Simulation summary

SrV4O10 (strontium vanadium oxide) [P-1] by r2SCAN+DMFT at 600 K with no U on the anions -> threshold energy hν for an absorption coefficient of 5 per μm (insulator, DMFT) 1.1 eV, solar absorptance αs of the 200 nm insulating film (DMFT) 60 %, α_DMFT(λ = 633 nm) 7.4 per μm, DMFT-calculated reflectivity R at λ = 633 nm 15 %
Fe2P2O7 [P-1] by PBEsol+DMFT at 600 K with no U on the anions -> threshold energy hν for an absorption coefficient of 5 per μm (insulator, DMFT) 5.8 eV, α_DMFT(λ = 633 nm) 0.0 per μm, DMFT-calculated reflectivity R at λ = 633 nm 8 %, paramagnetic-phase gap from DMFT optics 3.1 eV, solar absorptance αs of the 200 nm insulating film (DMFT) 0.00 %